{"formula": "MnMo2Ti", "sg": "No. 216", "case": "substitutional vanadium impurity at the Mn site, 1 in every 8 substituted", "xc": "DFT-r2SCAN", "density of electronic states g(E) within roughly 0.4 eV on either side of the Fermi level [states/eV per atom]": 0.733}
{"formula": "Sr3Ni4Sb4", "sg": "I-42m", "case": "neutral Ni-on-Sb antisite, 33-atom cell", "xc": "SOGGA", "density of electronic states g(E) within roughly 0.4 eV on either side of the Fermi level [states/eV per atom]": 0.820}
{"formula": "N3Zr4", "sg": "No. 2", "case": "Hf_Zr defect (5-fold site), 1 in every 16 substituted", "xc": "DFT-r2SCAN", "density of electronic states g(E) within roughly 0.4 eV on either side of the Fermi level [states/eV per atom]": 0.364}
{"formula": "AuCa3Ge2In3", "sg": "No. 157", "case": "V_Ge (q = 0) defect, 27-atom supercell", "xc": "DFT-r2SCAN", "density of electronic states g(E) within roughly 0.4 eV on either side of the Fermi level [states/eV per atom]": 0.235}
{"formula": "CsCl-type AlCo", "case": "Ir_Al defect, 1 in every 16 substituted", "xc": "DFT-PBEsol", "density of electronic states g(E) within roughly 0.4 eV on either side of the Fermi level [states/eV per atom]": 0.683}
{"formula": "Ag", "case": "Nb_Ag defect, 1 in every 27 substituted", "xc": "HSEsol", "remark": "doubtful", "density of electronic states g(E) within roughly 0.4 eV on either side of the Fermi level [states/eV per atom]": 0.366}
{"formula": "LaRhSn5", "sg": "No. 123", "xc": "DFT-PBEsol", "density of electronic states g(E) within roughly 0.4 eV on either side of the Fermi level [states/eV per atom]": 0.486}
{"formula": "Mg2AuGa2", "sg": "C2/m", "case": "Li substituting for Au, 1 in 6", "xc": "HSEsol", "density of electronic states g(E) within roughly 0.4 eV on either side of the Fermi level [states/eV per atom]": 0.257}
{"formula": "HgSnSr", "sg": "No. 36", "case": "La_Sr defect, 1 in every 8 substituted", "xc": "TM", "density of electronic states g(E) within roughly 0.4 eV on either side of the Fermi level [states/eV per atom]": 0.308}
{"formula": "Mo2RuTi2", "sg": "No. 139", "case": "Zr_Ti defect, 1 in every 10 substituted", "xc": "r2SCAN+D3(BJ)-ATM", "density of electronic states g(E) within roughly 0.4 eV on either side of the Fermi level [states/eV per atom]": 0.515}
{"formula": "N11OTa6Y3", "sg": "No. 38", "case": "dopants on nearby sites", "xc": "DFT-HSE06", "density of electronic states g(E) within roughly 0.4 eV on either side of the Fermi level [states/eV per atom]": 0.145}
{"formula": "La4PSb3", "sg": "No. 65", "xc": "DFT-r2SCAN", "density of electronic states g(E) within roughly 0.4 eV on either side of the Fermi level [states/eV per atom]": 0.132}
{"formula": "Ag3Se4Sn", "sg": "No. 42", "xc": "DFT-PBEsol", "density of electronic states g(E) within roughly 0.4 eV on either side of the Fermi level [states/eV per atom]": 0.492}
{"formula": "TiNbMo14", "sg": "Cmmm", "case": "neutral Mo vacancy (site 6 of 6), 32-atom cell", "xc": "r2SCAN+SOC", "density of electronic states g(E) within roughly 0.4 eV on either side of the Fermi level [states/eV per atom]": 0.603}
{"formula": "C2Mo2NbW", "sg": "No. 4", "case": "H_i (q = 0) defect, 24-atom supercell", "xc": "vdW-DF-C09", "density of electronic states g(E) within roughly 0.4 eV on either side of the Fermi level [states/eV per atom]": 0.488}
{"formula": "Hf2Ni2Si3", "sg": "No. 11", "xc": "BEEF-vdW", "density of electronic states g(E) within roughly 0.4 eV on either side of the Fermi level [states/eV per atom]": 0.414}